SiH<sub>3</sub>CH<sub>3</sub>* → CH<sub>3</sub>* + SiH<sub>3</sub>* step on Si-terminated CoSi<sub>2</sub>(111) already holding 6.3 CH<sub>2</sub>CHCH<sub>2</sub>* per nm², supercell area of 1.12 nm² / RPBE//rev-vdW-DF2 (remark: the surface itself rearranges; the barrier may be too high, as the path starts above the reactants' lowest state; a structure isn't fully relaxed; the layer rearranges into a higher form than its reference, and a lower one may exist; the search may have missed a lower arrangement of the layer; the barrier may be too low, as DFT didn't follow the whole path; the reactant is unbound in this method, so this means little) / activation barrier from the adsorbed reactant: 4.06 eV
SiH<sub>2</sub>OCH(CH<sub>3</sub>)<sub>2</sub>* → SiHOCH(CH<sub>3</sub>)<sub>2</sub>* + H* on the Si/Ti-terminated C54-TiSi<sub>2</sub>(131) surface (lattice parameters a < b < c) / rev-vdW-DF2 (remark: this method missed its lab check) / activation barrier from the adsorbed reactant: 0.72 eV
Si<sub>2</sub>H<sub>6</sub>* scission to SiH<sub>3</sub>SiH<sub>2</sub>* + H* over Ni-terminated δ-phase Ni<sub>2</sub>Si (100) (lattice axes b < a < c) carrying 5.7 preadsorbed CO per nm², supercell area of 1.05 nm² / RPBE//rev-vdW-DF2 (remark: an adsorbate has partly split; it may split as it lands) / activation barrier from the adsorbed reactant: 0.16 eV
the reaction Sc(N(CH3)2)3* → Sc(N(CH3)2)2* + N(CH3)2* on Al/Sc-terminated Al3Sc(111) precovered with 10.3 Sc per nm², 2.03 nm² cell / r²SCAN+rVV10//rev-vdW-DF2 (remark: the same calculation in rev-vdW-DF2 missed its lab check on clean surfaces' barriers; may include the slab's own magnetism) / activation barrier from the adsorbed reactant: 0.74 eV / energy of the transition state relative to the gas-phase reactant: -4.25 eV / energy of the transition state less that on the clean surface, both relative to the gas: -2.05 eV
reaction Mo(CH3C(O)CC(CH3)O)(acac)* → Mo(acac)* + CH3C(O)CC(CH3)O* on Mo(110) precovered with 11.4 O per nm², 1.75 nm² cell, acac: acetylacetonate / optB88-vdW//rev-vdW-DF2 (remark: the same calculation in rev-vdW-DF2 missed its lab check on clean surfaces' barriers; the layer rearranges into a higher form than its reference, and a lower one may exist; an adsorbed state may be short-lived; the layer has a lower arrangement that the search missed; the barrier may be too low, as DFT didn't follow the whole path) / activation barrier from the adsorbed reactant: 1.31 eV
the reaction Al(N(CH3)2)3* → Al(N(CH3)2)2* + N(CH3)2* on Al/Ni-terminated NiAl(110) precovered with 1.2 iPr-amd per nm², 1.64 nm² cell, iPr-amd: N,N'-diisopropylacetamidinate / RPBE//rev-vdW-DF2 (remark: the reactant is unbound in this method, so this means little) / activation barrier from the adsorbed reactant: 0.80 eV
dissociation of adsorbed CH<sub>3</sub>OH into adsorbed CH<sub>3</sub>O and H on the Ir(111) surface precovered with 1.9 MeCp ligands per nm², supercell area of 1.61 nm² / RPBE//rev-vdW-DF2 / activation barrier from the adsorbed reactant: 1.00 eV / reverse activation barrier from the separately adsorbed products: 0.38 eV
the reaction Mo((CH3)3CN)2(N(CH3)2)2* → Mo(CH3C(CH2)(CH3)N)((CH3)3CN)(N(CH3)2)2* + H* on Mo/Si-terminated tetragonal MoSi2(110) / r²SCAN+rVV10//rev-vdW-DF2 (remark: the same calculation in rev-vdW-DF2 missed its lab check) / activation barrier from the adsorbed reactant: 0.95 eV / energy of the transition state relative to the gas-phase reactant: -2.36 eV
the reaction HCOOH* → HCO* + OH* on Rh(100) / optB88-vdW//rev-vdW-DF2 (remark: the same calculation in rev-vdW-DF2 missed its lab check) / activation barrier from the adsorbed reactant: 0.30 eV / energy of the transition state relative to the gas-phase reactant: -0.53 eV
dissociation step *Hf(HCl)(NH)Cl → *Hf(NH)Cl + *HCl on the (100) facet of HfN terminated by both Hf and N / r²SCAN+rVV10//rev-vdW-DF2 (remark: the same calculation in rev-vdW-DF2 missed its lab check; freeing the products takes more than this barrier; a reactant or product has no intact minimum; further bonds break past the saddle) / activation barrier from the adsorbed reactant: 0.23 eV
reaction Cu(Me-amd)* → Cu* + Me-amd* on Al/Cu-terminated θ-CuAl2(101), Me-amd: N,N'-dimethylacetamidinate / RPBE//rev-vdW-DF2 / activation barrier from the adsorbed reactant: 0.47 eV / energy of the transition state relative to the gas-phase reactant: -2.95 eV
(CH<sub>3</sub>)<sub>3</sub>CNH<sub>2</sub>* → CH<sub>3</sub>C(CH<sub>2</sub>)(CH<sub>3</sub>)NH<sub>2</sub>* + H* on Ru(0001) with 3.1 nm⁻² of preadsorbed N,N'-dimethylacetamidinate, 1.59 nm² cell, Me-amd: N,N'-dimethylacetamidinate / RPBE//rev-vdW-DF2 (remark: the reactant is unbound in this method, so this means little) / activation barrier from the adsorbed reactant: 3.34 eV
reaction Co(tmeda)(C2H4)* → Co(C2H4)* + tmeda* on Co(0001), tmeda: tetramethylethylenediamine / r²SCAN+rVV10//rev-vdW-DF2 (remark: the same calculation in rev-vdW-DF2 missed its lab check; its magnetic state may differ from rev-vdW-DF2's; the barrier may be too low, as DFT didn't follow the whole path) / activation barrier from the adsorbed reactant: 1.20 eV
reaction Ta((CH3)3CN)(HN(CH3)2)(N(CH3)2)N* → Ta((CH3)3CN)(N(CH3)2)N* + HN(CH3)2* on N-terminated ε-TaN(10-11) / rev-vdW-DF2 (remark: this method missed its lab check) / activation barrier from the adsorbed reactant: 0.84 eV
reaction TiCpCl* → TiCl* + (Cp)* on Si/Ti-terminated Ti5Si3(0001) / RPBE//rev-vdW-DF2 (remark: the program warned about an electronic state; the saddle has no imaginary mode on a rigid slab) / activation barrier from the adsorbed reactant: 0.85 eV
the reaction CH3C(O)CHC(CH2)O* → CH3CCHC(CH2)O* + O* on Al/Cu-terminated η2-CuAl(001) (axes b < c < a) / r²SCAN+rVV10//rev-vdW-DF2 (remark: the same calculation in rev-vdW-DF2 missed its lab check) / activation barrier from the adsorbed reactant: 1.33 eV
Ni(CO)* → Ni* + CO* on the Si-terminated NiSi<sub>2</sub>(111) surface with 10.4 Si nm⁻² preadsorbed, supercell area of 1.15 nm² / RPBE//rev-vdW-DF2 (remark: the surface itself rearranges) / activation barrier from the adsorbed reactant: 1.44 eV / reverse activation barrier from the separately adsorbed products: 0.34 eV
CF<sub>2</sub>(ads) → CF(ads) + F(ads) on the Pt(111) surface / r²SCAN+rVV10//rev-vdW-DF2 (remark: the same calculation in rev-vdW-DF2 missed its lab check) / activation barrier from the adsorbed reactant: 0.73 eV
the reaction Al(CH3)Cl2* → AlCl2* + CH3* on Al-terminated D023-ZrAl3(110) / RPBE//rev-vdW-DF2 / activation barrier from the adsorbed reactant: 0.34 eV / energy of the transition state relative to the gas-phase reactant: -0.76 eV
dissociation of surface-bound SiCl<sub>3</sub>OC(CH<sub>3</sub>)(CHC(CH<sub>3</sub>)(O)) into surface-bound acetylacetonate (acac) and SiCl<sub>3</sub> on Sc/Si-terminated ScSi(010) (axes c < a < b), acac: acetylacetonate / r²SCAN+rVV10//rev-vdW-DF2 (remark: the same calculation in rev-vdW-DF2 missed its lab check; a lower, chelated state may have been missed; the path may rise further; it probably has a faster way to split; only an estimate, as no saddle converged) / activation barrier from the adsorbed reactant: 0.08 eV
reaction Ru(tmm)(CO)3* → Ru(tmm)(CO)2* + CO* on Al-terminated RuAl(100) precovered with 6.2 CH3 per nm², 1.61 nm² cell, tmm: trimethylenemethane / r²SCAN+rVV10//rev-vdW-DF2 (remark: the same calculation in rev-vdW-DF2 missed its lab check on clean surfaces' barriers; DFT didn't follow the whole path) / activation barrier from the adsorbed reactant: 1.38 eV / energy of the transition state relative to the gas-phase reactant: 0.56 eV / energy of the transition state less that on the clean surface, both relative to the gas: 1.64 eV
reaction Mo(Cp)* → Mo* + (Cp)* on Si-terminated Mo5Si3(110) / r²SCAN+rVV10//rev-vdW-DF2 (remark: the same calculation in rev-vdW-DF2 missed its lab check; the saddle has no imaginary mode on a rigid slab; a much lower path may exist) / activation barrier from the adsorbed reactant: 3.33 eV
dissociation of adsorbed SiH<sub>2</sub>Cl<sub>2</sub> into adsorbed SiHCl<sub>2</sub> and adsorbed H on the Si-terminated (011) surface of PtSi (b < a < c setting) precovered with 5.1 F per nm², supercell area of 1.58 nm² / RPBE//rev-vdW-DF2 (remark: the reactant is unbound in this method, so this means little) / activation barrier from the adsorbed reactant: 0.88 eV
the reaction Ni(iPr-dad)2* → Ni(iPr-dad)* + iPr-dad* on Ni(111), iPr-dad: 1,4-diisopropyl-1,4-diazabutadiene / RPBE//rev-vdW-DF2 (remark: the barrier may be far too high, as the path may not begin at the reactant's lowest pose; DFT didn't follow the whole path; the reactant is unbound in this method, so this means little) / activation barrier from the adsorbed reactant: 1.22 eV